Calculated properties

Pt4AgPdPb2 (space group I4/mmm, #139) was studied in PET-OMAD-S (machine-learned potential), where its lowest optical phonon at the zone centre (negative if imaginary) equals 42.15 cm⁻¹.

Within PET-OMat-S+D3(BJ) (machine-learned potential), half-Heusler YNiBi (+1% equibiaxial strain in (001)) is found to have a lowest optical phonon at the zone centre (negative if imaginary) of 146.2 cm⁻¹.

Within DFT (LDA), CaCuAs (space group P-6m2, #187) is found to have a lowest optical phonon at the zone centre (negative if imaginary) of 108.5 cm⁻¹.

NbRu2Fe (space group P4/mmm) was studied in DFT-r2SCAN, where its lowest optical phonon at the zone centre (negative if imaginary) equals 137.0 cm⁻¹.

Within PET-OMat-S (machine-learned potential), Ni5TlAs (space group P4/mmm, #123) is found to have a lowest optical phonon at the zone centre (negative if imaginary) of 83.68 cm⁻¹.

Pd5ZnSb (space group P4/mmm, #123) was studied in PET-OMAD-S (machine-learned potential), where its lowest optical phonon at the zone centre (negative if imaginary) equals 92.05 cm⁻¹.

CoPt6Fe5 (space group Cmmm, #65) was studied in PET-OMat-S (machine-learned potential), where its lowest optical phonon at the zone centre (negative if imaginary) equals 71.23 cm⁻¹.

Within PET-OMat-S (machine-learned potential), TaMoN2 (space group P-6m2, #187) is found to have a lowest optical phonon at the zone centre (negative if imaginary) of 148.8 cm⁻¹.

Nb4W2Mo3 (space group P-3m1, #164) was studied in PET-OMAD-S (machine-learned potential), where its lowest optical phonon at the zone centre (negative if imaginary) equals 99.17 cm⁻¹.

Cd2Pb3S3Se2 (space group Imm2, #44) was studied in PET-OMat-S (machine-learned potential), where its lowest optical phonon at the zone centre (negative if imaginary) equals -57.93 cm⁻¹.

Within MACE-MPA-0+D3(BJ) (machine-learned potential), Ca2AuO2Cl (space group R-3m, #166) is found to have a lowest optical phonon at the zone centre (negative if imaginary) of 74.52 cm⁻¹.

C4H5N3Se (space group P-1, #2) (pressurized to 3 GPa) was studied in PET-OMat-S+D3(BJ) (machine-learned potential), where its lowest optical phonon at the zone centre (negative if imaginary) equals 63.97 cm⁻¹.

C34H26 (space group P-1) (at 0.5 GPa) was studied in r2SCAN+D3(BJ), where its lowest optical phonon at the zone centre (negative if imaginary) equals 63.14 cm⁻¹.

Mo3Ag (space group Pm-3n, #223) was studied in PET-OMAD-S (machine-learned potential), where its lowest optical phonon at the zone centre (negative if imaginary) equals 91.86 cm⁻¹.

V6CO2 (space group P-31m, #162) was studied in PET-MAD-S 1.6 (machine-learned potential), where its lowest optical phonon at the zone centre (negative if imaginary) equals 101.1 cm⁻¹.

NiV2MoO6 (space group R3, #146) was studied in MACE-MPA-0 (machine-learned potential) (remark: not the ground state; doubtful: it relaxed to a cell whose proportions differ from the given one's by over 8%), where its lowest optical phonon at the zone centre (negative if imaginary) equals 88.36 cm⁻¹.

Gd4PtHg2Ga (space group Pmmm) (-0.75% uniaxial strain along [010]) was studied in DFT-PBEsol, where its lowest optical phonon at the zone centre (negative if imaginary) equals 13.84 cm⁻¹.

ZrNi3Si2 (space group C2/m) was studied in PET-OMat-S (machine-learned potential), where its lowest optical phonon at the zone centre (negative if imaginary) equals 83.47 cm⁻¹.

NiAgSn8 (space group C222, #21) was studied in PET-OMat-S (machine-learned potential), where its lowest optical phonon at the zone centre (negative if imaginary) equals 34.03 cm⁻¹.

Within PET-OMAD-S (machine-learned potential), Zr2MoGa2 (space group P4/mbm) is found to have a lowest optical phonon at the zone centre (negative if imaginary) of 45.93 cm⁻¹.

Within SevenNet-0 (machine-learned potential), ZrW2NbC4 (space group C2/m) is found to have a lowest optical phonon at the zone centre (negative if imaginary) of 40.40 cm⁻¹.

NbSI2 (space group C2, #5) was studied in PET-OMAD-S+D3(BJ) (machine-learned potential) (remark: doubtful: it relaxed to a cell whose proportions differ from the given one's by over 8%), where its lowest optical phonon at the zone centre (negative if imaginary) equals 56.31 cm⁻¹.

Within DFT-PBEsol, Cu7In (space group Fm-3m, #225) is found to have a lowest optical phonon at the zone centre (negative if imaginary) of 78.85 cm⁻¹.

Within r2SCAN+rVV10, FePt2Ag (space group P4/mmm, #123) is found to have a lowest optical phonon at the zone centre (negative if imaginary) of 77.10 cm⁻¹.